DFT results

Formula; Symmetry; System; Method; Remark; Result
cubic Bi1 Br6 Cs2 Li1; No. 225; +1% uniaxial strain along [111], other dimensions held; GLLB-SC; -; directionally averaged hole effective mass (harmonic mean) 1.598 m_0
TaVMoO8; Cm; +1% uniaxial strain along [001]; r²SCAN+rVV10; -; directionally averaged hole effective mass (harmonic mean) 2.329 m_0
chalcopyrite LiGaTe2; No. 122; -; DFT (PBEsol); -; directionally averaged hole effective mass (harmonic mean) 0.328 m_0
rhombohedral Ba1 O6 Sr1 Zr2; No. 160; -; DFT (PBE); -; directionally averaged hole effective mass (harmonic mean) 1.348 m_0
monoclinic Al2 Cu2 Se3 Te1; No. 5; -0.8% uniaxial strain along [100]; DFT (PBE); -; "directionally averaged hole effective mass (harmonic mean) 0.302 m_0; energy relative to the unstrained structure 0.309 meV/atom; axial stress under uniaxial loading (tensile positive) -0.490 GPa"
rhombohedral Li1 Mo1 Na1 O6 Sn1; No. 146; -; DFT (PBEsol); -; directionally averaged hole effective mass (harmonic mean) 5.553 m_0
cubic Br3 Ca1 Na1; No. 221; -; DFT (PBEsol); -; directionally averaged hole effective mass (harmonic mean) 1.341 m_0
tetragonal In4 N5 Y1; No. 87; -1.5% biaxial strain in the (001) plane; mBJ; -; directionally averaged hole effective mass (harmonic mean) 0.800 m_0
orthorhombic Al1 Au1 O6 Ti2; No. 25; at 15 GPa; DFT (PBE); -; directionally averaged hole effective mass (harmonic mean) 1.604 m_0
orthorhombic Al1 As3 Ga1 In1; No. 25; -0.75% uniaxial strain along [001]; DFT (PBEsol); -; directionally averaged hole effective mass (harmonic mean) 0.097 m_0
rhombohedral Al1 Ga1 P2; No. 160; +3% biaxial strain in the (11-20) plane; PBE+D3(BJ); -; directionally averaged hole effective mass (harmonic mean) 0.256 m_0
orthorhombic O2 Si1; No. 33; +3% biaxial strain in the (001) plane, other dimensions held; DFT (PBE); doubtful; directionally averaged hole effective mass (harmonic mean) 1.790 m_0